First-principles data

- orthorhombic ZrSi2 (zirconium silicide) in Cmcm, #63, Al diffusion by exchange with a vacancy, Si-site substitution with a V_Si partner, c < a < b setting: RPBE on r²SCAN geometries (remark: not checked against measurements) solute-vacancy binding energy (positive if they attract) -0.08 eV
- NbSi2 in P6222, W migration by the vacancy mechanism, on Nb's site, paired with a vacancy of Nb: r²SCAN (remark: not checked against measurements) solute-vacancy binding energy (positive if they attract) 0.23 eV
- cubic Ni3Si (nickel silicide) in Pm-3m, #221, Sc diffusion by exchange with a vacancy, Sc substituting for Ni together with an Ni vacancy as the initial state, whose lowest-energy solute-vacancy complex places Sc on an Si site: PBEsol on r²SCAN geometries (remark: not checked against measurements; the host rearranges differently round the pair and the lone vacancy) solute-vacancy binding energy (positive if they attract) 0.60 eV
- MoN in Pnma, Na migration by the vacancy mechanism, on Mo's site, paired with a vacancy of Mo, axes b < c < a: r²SCAN (remark: not checked against measurements; the perfect host can distort, which makes this less sure; a structure wasn't relaxed in its final electronic state) solute-vacancy binding energy (positive if they attract) 0.22 eV
- cubic Ru-Ti compound RuTi in Pm-3m, #221, Si diffusion by exchange with a vacancy, substitutional on the Ti site, paired with V_Ti: r²SCAN (remark: not checked against measurements) solute-vacancy binding energy (positive if they attract) -0.02 eV
- orthorhombic TiSi2 (titanium silicide) in Cmcm, #63, Cd diffusion by exchange with a vacancy, Si-site substitution plus Si vacancy, a < c < b cell convention: r²SCAN (remark: not checked against measurements) solute-vacancy binding energy (positive if they attract) -0.12 eV
- cubic Mo-Al compound Mo3Al in Pm-3n, #223, In diffusion by exchange with a vacancy, substitutional on the Mo site, paired with V_Mo: RPBE on r²SCAN geometries (remark: not checked against measurements) solute-vacancy binding energy (positive if they attract) 1.57 eV
- trigonal W2C (tungsten carbide) in P-31m, #162, Ca diffusion by exchange with a vacancy, substitutional on the W site, paired with V_W: r²SCAN (remark: not checked against measurements) solute-vacancy binding energy (positive if they attract) 0.61 eV
- hexagonal VN (vanadium nitride) in P-6m2, #187, Fe diffusion by exchange with a vacancy, substitutional on the N site, paired with V_N: RPBE on r²SCAN geometries (remark: not checked against measurements) solute-vacancy binding energy (positive if they attract) 1.40 eV
- hexagonal Ti3SiC2 in P6_3/mmc, #194, Ga diffusion by exchange with a vacancy, substitutional on the Si site, paired with V_Si: PBEsol on r²SCAN geometries (remark: not checked against measurements) solute-vacancy binding energy (positive if they attract) -0.01 eV
- cubic Au in Fm-3m, #225, Si diffusion by exchange with a vacancy, substitutional on the Au site, paired with V_Au: r²SCAN (remark: not checked against measurements; the host rearranges differently round the pair and the lone vacancy) solute-vacancy binding energy (positive if they attract) 0.24 eV
- cubic Sc-Al compound ScAl in Pm-3m, #221, vanadium diffusion by exchange with a vacancy, substitutional on the Al site, paired with V_Al: PBEsol on r²SCAN geometries (remark: not checked against measurements) solute-vacancy binding energy (positive if they attract) -0.09 eV
- TaB2 in P6/mmm, Re migration by the vacancy mechanism, on Ta's site, paired with a vacancy of Ta: optB86b-vdW on r²SCAN geometries (remark: not checked against measurements) solute-vacancy binding energy (positive if they attract) 0.08 eV
- Ni2Si in Pnma, Ru migration by the vacancy mechanism, on Ni's site, paired with a vacancy of Ni, axes b < a < c: RPBE on r²SCAN geometries (remark: not checked against measurements) solute-vacancy binding energy (positive if they attract) 0.10 eV
- NiSi2 in Fm-3m, W migration by the vacancy mechanism, on Ni's site, paired with a vacancy of Ni: RPBE on r²SCAN geometries (remark: not checked against measurements) solute-vacancy binding energy (positive if they attract) 0.19 eV
- hexagonal NbB2 (niobium boride) in P6/mmm, #191, Ca diffusion by exchange with a vacancy, substitutional on the Nb site, paired with V_Nb: optB86b-vdW on r²SCAN geometries (remark: not checked against measurements) solute-vacancy binding energy (positive if they attract) 0.02 eV
- tetragonal Ti-Al compound TiAl3 in I4/mmm, #139, Nb diffusion by exchange with a vacancy, Nb substituting for Al together with an Al vacancy as the initial state, whose lowest-energy solute-vacancy complex places Nb on an Ti site: r²SCAN (remark: not checked against measurements; the host rearranges differently round the pair and the lone vacancy) solute-vacancy binding energy (positive if they attract) 0.51 eV
- Ti2AlN in P63/mmc, Li migration by the vacancy mechanism, on Al's site, paired with a vacancy of Al: PBEsol on r²SCAN geometries (remark: not checked against measurements) solute-vacancy binding energy (positive if they attract) -0.07 eV
- tetragonal TiAlN2 (titanium aluminum nitride) in I4_1/amd, #141, In diffusion by exchange with a vacancy, atomically ordered alloy, impurity substituting for nitrogen and paired with a vacant nitrogen site: RPBE on r²SCAN geometries (remark: not checked against measurements) solute-vacancy binding energy (positive if they attract) 1.54 eV
- tetragonal Nb4N3 (niobium nitride) in I4/mmm, #139, Bi diffusion by exchange with a vacancy, substitutional on the Nb site, paired with V_Nb: optB86b-vdW on r²SCAN geometries (remark: not checked against measurements; the host rearranges differently round the pair and the lone vacancy) solute-vacancy binding energy (positive if they attract) 2.01 eV
- cubic Ni-Al compound NiAl in Pm-3m, #221, Sc diffusion by exchange with a vacancy, substitutional on the Al site, paired with V_Al: r²SCAN (remark: not checked against measurements; in the lowest pair an atom of Ni has filled the Al vacancy and left its own site empty) solute-vacancy binding energy (positive if they attract) 0.36 eV
- cubic RuSi (ruthenium silicide) in Pm-3m, #221, W diffusion by exchange with a vacancy, substitutional on the Ru site, paired with V_Ru: optB86b-vdW on r²SCAN geometries (remark: not checked against measurements; may not be converged with the cell's size) solute-vacancy binding energy (positive if they attract) -0.14 eV
- cubic ZrN (zirconium nitride) in Fm-3m, #225, Hf diffusion by exchange with a vacancy, substitutional on the Zr site, paired with V_Zr: RPBE on r²SCAN geometries (remark: not checked against measurements) solute-vacancy binding energy (positive if they attract) 0.05 eV
- cubic HfN (hafnium nitride) in Fm-3m, #225, Ga diffusion by exchange with a vacancy, substitutional on the Hf site, paired with V_Hf: PBEsol on r²SCAN geometries (remark: not checked against measurements) solute-vacancy binding energy (positive if they attract) 0.24 eV
- cubic Os-Al compound OsAl in Pm-3m, #221, Be diffusion by exchange with a vacancy, substitutional on the Os site, paired with V_Os: r²SCAN (remark: not checked against measurements) solute-vacancy binding energy (positive if they attract) 0.31 eV
- NbN in P-6m2, Os migration by the vacancy mechanism, on Nb's site, paired with a vacancy of Nb: PBEsol on r²SCAN geometries (remark: not checked against measurements) solute-vacancy binding energy (positive if they attract) 1.33 eV
- hexagonal ZrB2 (zirconium boride) in P6/mmm, #191, La diffusion by exchange with a vacancy, substitutional on the Zr site, paired with V_Zr: optB86b-vdW on r²SCAN geometries (remark: not checked against measurements; may not be converged with the cell's size) solute-vacancy binding energy (positive if they attract) 0.01 eV
- Ti2AlC in P63/mmc, Ni migration by the vacancy mechanism, on Al's site, paired with a vacancy of Al: optB86b-vdW on r²SCAN geometries (remark: not checked against measurements) solute-vacancy binding energy (positive if they attract) 0.18 eV
- Ru2Al3 in I4/mmm, Mn migration by the vacancy mechanism, on Ru's site, paired with a vacancy of Ru: optB86b-vdW on r²SCAN geometries (remark: not checked against measurements) solute-vacancy binding energy (positive if they attract) 0.05 eV
- cubic Au-Al compound AuAl2 in Fm-3m, #225, Sn diffusion by exchange with a vacancy, substitutional on the Al site, paired with V_Al: r²SCAN (remark: not checked against measurements) solute-vacancy binding energy (positive if they attract) 0.33 eV
- PtAl2 in Fm-3m, Cr migration by the vacancy mechanism, on Al's site, paired with a vacancy of Al: RPBE on r²SCAN geometries (remark: not checked against measurements) solute-vacancy binding energy (positive if they attract) -0.02 eV
- cubic ZrC (zirconium carbide) in Fm-3m, #225, Zn diffusion by exchange with a vacancy, substitutional on the C site, paired with V_C: PBEsol on r²SCAN geometries (remark: not checked against measurements) solute-vacancy binding energy (positive if they attract) 0.09 eV